Simulation summary

Compound  Case  Theory  Quadrupole coupling constant C_Q(²⁷Al) [MHz]  Voronoi spin population of the atom [electrons]
w-aluminum nitride  complex formed by Hf at the Al position and Sc at the Al position (Hf_Al–Sc_Al), charge -1, spin 1, about Cs symmetry, nucleus: Al with 4 N at 1.80 to 1.91 Å, 3.2 Å from the atom with the most spin, mean of 2 alike  DD-PBE0 on HSE06 geometries  -4.58  0.014
theta-aluminium oxide  complex formed by N at the O position and the Al vacancy (N_O–V_Al), charge 0, spin 1, on the Al site with 4 O at a mean 1.77 Å and the O site with 3 Al at a mean 1.83 Å, about Cs symmetry, nucleus: Al with 6 O at 1.89 to 1.98 Å, part of the defect, 3.75 Å from the atom with the most spin  DD-PBE0 on HSE06 geometries  7.02  0.000